Calculated properties

## 2H-MoS2 (P63/mmc) with O on 2.08% of the S sites (7.7×10²⁰ cm⁻³), bulk layered crystal, periodic array of neutral dopants, at the undoped r2SCAN+rVV10 lattice, no spin-orbit coupling
HSE06 on r2SCAN+rVV10 geometries results
remark: not checked against measurements
energy of the conduction valley at K relative to the band edge (undoped host): 0.001 eV
change on doping in the energy of the conduction valley at K relative to the band edge: -0.080 eV